Calculated properties

Crystal  Functional  Remark  Adatom adsorption energy, E_ads = E(slab+atom) − E(slab) − E(atom) [eV]
single Zr atom adsorbed on Zr(0001)  RPBE  the same calculation in r2SCAN+rVV10 missed its lab check on metal adatoms; the program warned about an electronic state; the slab's magnetism may be an artefact  -4.522
single Mo atom adsorbed on the Rh(111) surface at a biaxial tensile strain of 3%  RPBE  the same calculation in r2SCAN+rVV10 missed its lab check on metal adatoms  -4.661